Calculations on HfWC in No. 156 with PW91 yield a theoretical band gap of 0.00 eV. Calculations on a (010)-oriented slab of TiMo (about 9 Å thick ({110} on the underlying cubic axes), with Nb for the outermost Ti) with DFT (PBEsol) yield a theoretical band gap of 0.00 eV. With DFT-LDA, we obtain for a (11$\bar{2}$0)-oriented surface of SrGaAl in No. 187 (4.4 Å film) a theoretical band gap of 0.00 eV. With HSE06@PBE, we obtain for NaBiTe$_{2}$ in No. 166 a theoretical band gap of 1.56 eV. Calculations on CdSeO$_{4}$ in No. 63 with rSCAN yield a theoretical band gap of 2.28 eV. In experiments on bulk HfO2 (phase not stated), the band gap is 5.8 eV. With DFT (PBE), we obtain for the (100) surface of HfO2 in Pca21 (10.5 Å film) a theoretical band gap of 4.21 eV. With HSE06@PBE, we obtain for Pb$_{4}$HfZrSn$_{2}$O$_{12}$ in No. 38 a theoretical band gap of 3.44 eV. With DFT (PBE), we obtain for a (010)-oriented surface of Ba$_{2}$LaTaO$_{6}$ in No. 12 (12.1 Å film) a theoretical band gap of 2.81 eV. Calculations on CaCN$_{2}$ in No. 166 with DFT (PBE) yield a theoretical band gap of 3.58 eV. When bulk PbSe (NaCl type, Fm-3m) is measured, the band gap is 0.26 eV (at L). Calculations on a (110)-oriented surface of rock-salt PbSe (10.7 Å film) with DFT-LDA yield a theoretical band gap of 0.00 eV. Calculations on Al$_{3}$PAsSb in No. 8 with DFT-LDA yield a theoretical band gap of 0.81 eV. Calculations on TiSiC$_{2}$ in No. 186 with DFT (PBE) yield a theoretical band gap of 1.02 eV.